compound & symmetry & system & theory & remark & isotropic ¹⁴N hfcc [MHz] & nitrogen-14 anisotropic hyperfine parameter (A∥ − a)/2 [MHz] \\
\hline
wurtzite AlN & P63mc & Ni on Al's site, charge 0, spin 3/2, about C3v symmetry, nucleus: N with 3 Al at 1.88 Å and 1 Ni at 1.95 Å, 1.95 Å from the atom with the most spin, mean of 4 alike & r2SCAN on HSE06 geometries & in a test radical the isotropic part was over 25% off the all-electron value & 9.62 & 2.72 \\